Simulation summary

- NaScS2 (Fd-3m): DFT-HSE06 calculated smallest valence-to-conduction band separation at the same k-point 2.58 eV
- trigonal LuCuTe2 (#156): DFT-HSE06 calculated smallest valence-to-conduction band separation at the same k-point 2.16 eV
- monoclinic Sn(TeO3)2 (#4): DFT-HSE06 calculated smallest valence-to-conduction band separation at the same k-point 4.77 eV
- NH4GeH2Cl (P-1): DFT-HSE06 calculated smallest valence-to-conduction band separation at the same k-point 3.34 eV
- orthorhombic TlHS (#36): HSE06+D3 calculated smallest valence-to-conduction band separation at the same k-point 2.41 eV, crystal density 6.17 g/cc, decomposition energy (negative if stable) 40 meV per atom
- monoclinic Ba(N3)2 (#11): DFT-HSE06 calculated smallest valence-to-conduction band separation at the same k-point 5.12 eV, crystal density 3.18 g/cc, decomposition energy (negative if stable) 103 meV per atom; vs experimental value: density 3.22 g/cm³
- Ga4GeSiTe2 (I-4): DFT-HSE06 calculated smallest valence-to-conduction band separation at the same k-point 1.38 eV
- monoclinic NaWO3F (#4): DFT-HSE06 calculated smallest valence-to-conduction band separation at the same k-point 3.49 eV
- monoclinic SnWO4 (#9): DFT-HSE06 calculated smallest valence-to-conduction band separation at the same k-point 1.73 eV; vs experimental value: SnWO4 (β, cubic, P213): band gap 2.6 eV
- monoclinic CuHgAlCl6 (#5): DFT-HSE06 calculated smallest valence-to-conduction band separation at the same k-point 3.87 eV
- trigonal Ba3ZnNb2O9 (#164): DFT-HSE06 calculated smallest valence-to-conduction band separation at the same k-point 4.57 eV
- orthorhombic Cs2PbAs2 (#72): DFT-HSE06 calculated smallest valence-to-conduction band separation at the same k-point 1.50 eV
- tetragonal AgHg2AsBr2 (#122): DFT-r2SCAN calculated smallest valence-to-conduction band separation at the same k-point 0.59 eV
- monoclinic Si2AsPCl2 (#6): DFT-HSE06 calculated smallest valence-to-conduction band separation at the same k-point 2.86 eV
- trigonal Cs2Tl2V2O7 (#164): DFT-HSE06 calculated smallest valence-to-conduction band separation at the same k-point 3.47 eV
- rhombohedral KNbO3 (#160): r²SCAN+rVV10 calculated smallest valence-to-conduction band separation at the same k-point 3.53 eV
- tetragonal MgGa2Te4 (#82): DFT-HSE06 calculated smallest valence-to-conduction band separation at the same k-point 2.43 eV
- trigonal Ti3PdPt2Ge3 (#156): DFT-HSE06 calculated smallest valence-to-conduction band separation at the same k-point 1.98 eV
- tetragonal CuGaTe2 (#115): DFT-HSE06 calculated smallest valence-to-conduction band separation at the same k-point 0.78 eV; vs experimental value: CuGaTe2 (chalcopyrite, I-42d): band gap 1.23 eV
- Ag3HS2 (R-3m): DFT-r2SCAN calculated smallest valence-to-conduction band separation at the same k-point 1.93 eV
- hexagonal LiGeCl3 (#173): DFT-HSE06 calculated smallest valence-to-conduction band separation at the same k-point 4.83 eV
- orthorhombic LiHoCu2Cl6 (#31), ISPIN = 1: DFT-r2SCAN (remark: 4f levels left out) calculated smallest valence-to-conduction band separation at the same k-point 3.12 eV
- monoclinic BaIn2Br4 (#11): r²SCAN+rVV10 calculated smallest valence-to-conduction band separation at the same k-point 1.98 eV
- monoclinic BiCdSe2I (#12): DFT-HSE06 calculated smallest valence-to-conduction band separation at the same k-point 2.07 eV